Calculated properties

When Ru (hcp) bicrystal with a (1 1 -2 10) symmetric tilt boundary, rotation axis [1-100] is calculated with GGA-PBEsol (remark: the same calculation in r2SCAN missed its lab check), the interfacial energy of the grain boundary is 2.247 J m-2. We ran r²SCAN on the [1-10] symmetric tilt boundary Σ11(113) in FCC Cu (remark: this method missed its lab check) and found that its specific grain boundary energy is 0.348 J m-2 and its excess volume per area, ΔV/A is 0.14 Å. We ran r²SCAN on the Σ51 (551)[1-10] symmetric tilt grain boundary in diamond-cubic Si (remark: not checked against measurements) and found that its interfacial energy of the grain boundary is 0.501 J m-2 and its GB excess volume per unit area is 0.01 Å. When the Σ9 (114)[1-10] symmetric tilt grain boundary in diamond-cubic Ge is calculated with HSE (remark: not checked against measurements; a lower structure may exist; may depend on the cell's size; the boundary is a wide layer), the interfacial energy of the grain boundary is 0.336 J m-2. We ran r²SCAN on the Σ27 (115)[1-10] symmetric tilt grain boundary in fluorite NiSi2 (remark: not checked against measurements) and found that its specific grain boundary energy is 0.723 J m-2 and its excess volume per area, ΔV/A is 0.12 Å. When the asymmetric 46.8° grain boundary (1 -12 8)/(14 -3 2) (Σ19) in bcc Mo is calculated with RPBE (remark: not checked against measurements), the specific grain boundary energy is 2.06 J m-2. When the asymmetric 29° grain boundary (3 -1 0)/(-1 1 0) in δ-Ni2Si is calculated with RPBE (remark: not checked against measurements; may depend on the cell's size), the specific grain boundary energy is 0.81 J m-2. We ran r²SCAN on the (10-12)[1-210] symmetric tilt grain boundary in AlB2-type TiB2 (remark: not checked against measurements) and found that its specific grain boundary energy is 3.46 J m-2 and its excess volume per area, ΔV/A is 0.17 Å.